DFT results

Compound  Symmetry  Case  Method  Remark  Result
diamond-cubic Ge  Fd-3m  Br on Ge's site, charge +1, no free-carrier scattering, 1e20 defects/cm³  r2SCAN + T-matrix and Boltzmann transport  this method missed its lab check on dopants that give free carriers; rough, as its electronic state depends on the k-points; rough, as an atom is too loosely held to be harmonic  reduction of the lattice thermal conductivity at 300 K 54 %; added thermal resistivity at 300 K 19 m K/kW
Re-on-Mo substitutional defect in unsupported monolayer 2H-MoS₂ subjected to 2% equibiaxial compression  -  -  rev-vdW-DF2  a lower bound, as the guest's own compounds aren't counted; not checked against measurements  formation energy when neutral (Mo-rich, with Re from hcp Re) 1.94 eV; formation energy when neutral (S-rich, with Re from hcp Re) -0.70 eV
2-atom Mo cluster on TiN(111), with a full layer of O in the places of the next N, and H on one O in three  -  lowest-energy non-flat-lying structure  r2SCAN+rVV10  an idealized termination  shortest Mo-Mo distance within the cluster 1.99 Å; shortest distance to a surface O atom 2.19 Å; net Bader charge on the cluster 0.68 e; net Hirshfeld spin moment on the cluster 1.2 μB; adhesion energy against the free cluster frozen in this shape (positive if bound) 1.54 eV
amorphous indium gallium zinc oxide with an atomic ratio of In:Ga:Zn = 2:1:2  -  Ga atom (bonded to 4 O at 1.82 to 1.88 Å) (the higher in coupling of 2 such), defect-free, melt-quenched sample 1  HSE06 on r2SCAN geometries  such values missed their lab check; a learned potential made the glass  quadrupole coupling C_Q of ⁷¹Ga -12.1 MHz